Simulation summary

crystal & symmetry & system & functional & remark & top zone-centre optical mode [1/cm] \\
\hline
ScCu$_4$Cd intermetallic & F-43m & lattice fixed to that of ScCu$_4$In & PET-OMAD-S (machine-learned potential) & without LO-TO splitting & 299 \\
TaNi2Pb & Fm-3m & - & LDA & without LO-TO splitting & 161 \\
cesium indium bismuth hydride (CsInBiH) & P3m1 & - & LDA & without LO-TO splitting & 1426 \\
wurtzite-stannite CdCu$_2$SiSe$_4$ & - & - & PET-OMat-S (machine-learned potential) & without LO-TO splitting & 391 \\
calcium cadmium oxide (CaCdO$_2$) & P4/mmm & - & r2SCAN & without LO-TO splitting & 406 \\
GaB$_3$N$_4$ & Pm & - & GFN1-xTB (tight binding) & without LO-TO splitting & 1140 \\
Al$_2$Ir intermetallic & Pmmm & - & PBEsol & without LO-TO splitting & 420 \\
Al$_2$Ga$_3$BP$_6$ & P3m1 & - & BEEF-vdW & without LO-TO splitting & 709 \\
Mg3Ca & Pm-3m & - & PBEsol & without LO-TO splitting & 224 \\
BeInAlSe4 & I-4 & - & r2SCAN & without LO-TO splitting & 473 \\
Ga$_4$B$_3$P$_7$ & R3m & - & PBEsol & without LO-TO splitting & 725 \\
rubidium cadmium phosphide (Rb$_4$CdP$_2$) & R-3m & - & PET-MAD-S 1.6 (machine-learned potential) & without LO-TO splitting & 339 \\
zinc gallium aluminum oxide (Zn$_3$GaAlO$_6$) & R3m & - & MACE-MPA-0 (machine-learned potential) & without LO-TO splitting & 658 \\
YIn4N5 & I-4m2 & - & r2SCAN & without LO-TO splitting & 599 \\
Ti3Ir2NiAl3 & P-62m & - & HSE06 & without LO-TO splitting & 384 \\
γ-TiAl & P4/mmm & +3.6% shear strain between [001] and [110] & HSE06 & without LO-TO splitting & 313 \\